First-principles data

Calculations on an Al-vacancy complex in Si (charge -1, spin 1, about D3d symmetry, nucleus: Si with 4 Si at 2.35 to 2.36 Å, 3.96 Å from the atom with the most spin, mean of 12 alike) with DD-PBE0 on HSE06 geometries (remark: the ground state is unsure) yield a N↑ − N↓ in the atom's Voronoi cell of 0.020 electrons.